1. rock-salt ZrC in Fm-3m: DFT-HSE06 ν (Hill average) 0.195, vL (polycrystal) 8.514 km/s, transverse wave speed cT in a polycrystalline solid 5.242 km/s, elastic Debye temperature θD 734.2 K [experiment: Poisson's ratio = 0.2 (single crystal, 298 K), longitudinal speed of sound = 8.24 km/s (298 K), Debye temperature = 617 K (NaCl type, 298 K, diffraction, X-ray Debye-Waller factors)]
2. HfFe4Zn in F-43m: SevenNet-l3i5 (machine-learned potential) ν (Hill average) 0.360, vL (polycrystal) 4.837 km/s, transverse wave speed cT in a polycrystalline solid 2.261 km/s, elastic Debye temperature θD 323.9 K
3. FeMn5 in Cmmm: DFT-PBEsol (remark: doubtful) ν (Hill average) 0.237, vL (polycrystal) 6.532 km/s, transverse wave speed cT in a polycrystalline solid 3.835 km/s, elastic Debye temperature θD 576.6 K
4. ordered CaMg0.75Cd0.25 in Im-3m: PET-OMat-S (machine-learned potential) ν (Hill average) 0.269, vL (polycrystal) 4.279 km/s, transverse wave speed cT in a polycrystalline solid 2.405 km/s, elastic Debye temperature θD 255.1 K
5. MnRhCoAl in F-43m: DFT (LDA) ν (Hill average) 0.298, vL (polycrystal) 6.627 km/s, transverse wave speed cT in a polycrystalline solid 3.551 km/s, elastic Debye temperature θD 517.2 K
6. rock-salt ScN: WC ν (Hill average) 0.191, vL (polycrystal) 9.976 km/s, transverse wave speed cT in a polycrystalline solid 6.168 km/s, elastic Debye temperature θD 905.8 K [experiment: Debye temperature = 721 K]
7. AlCoRuTa in F-43m: MACE-MPA-0 (machine-learned potential) ν (Hill average) 0.342, vL (polycrystal) 5.771 km/s, transverse wave speed cT in a polycrystalline solid 2.830 km/s, elastic Debye temperature θD 392.8 K
8. PbFeNbLi in F-43m: SevenNet-0+D3(BJ) (machine-learned potential) ν (Hill average) 0.376, vL (polycrystal) 4.604 km/s, transverse wave speed cT in a polycrystalline solid 2.053 km/s, elastic Debye temperature θD 282.3 K